Simulation summary

1. monoclinic N8Si5Sn (No. 6), v_N[0] (site 4 of 8), 28-atom cell: DFT-PBEsol (remark: doubtful) net μ_spin per cell 0.498 μ_B, largest atomic spin magnetic moment 0.061 μ_B
2. antimony telluride, Br_Te (6-fold site) in a sheet, 16.7% Br: DFT-r2SCAN vacuum work function 4.1 eV
3. PdSe2 (Pa-3): PET-OMat-S (machine-learned potential) formation energy per atom -0.3 eV atom⁻¹
4. orthorhombic CMo2NTi2(100) slab (No. 44), 6.3 Å film: DFT-PBEsol surface energy per unit area 2.2 J/m²